Simulation summary

[r2SCAN+SOC] CsK2Au3Br6 (C2/m): formation energy from the elements = -1.1 eV/atom
[PBEsol] YScZn2Ga2 (P-3m1, no. 164): formation energy from the elements = -0.6 eV/atom
[MACE-MPA-0 (machine-learned potential)] Y4Ti4SiGe3 (I4mm, no. 107): formation energy from the elements = -0.7 eV/atom
[r2SCAN+rVV10] Ta5Pd2 (I4/mmm, no. 139): formation energy from the elements = -0.2 eV/atom
[BEEF-vdW] Ga5NAs4 (R3m, no. 160): formation energy from the elements = -0.2 eV/atom
[RPA@r2SCAN] TaRuCu (I4mm, no. 107): formation energy from the elements = -0.2 eV/atom
[r2SCAN+SOC] ZrNbMo2Ge2 (P4mm): formation energy from the elements = -0.4 eV/atom
[r2SCAN+D3(BJ)] Bi2Se3 (P-3m1): formation energy from the elements = -0.4 eV/atom [measured: Bi2Se3 (R-3m): formation enthalpy -140.2 kJ/mol]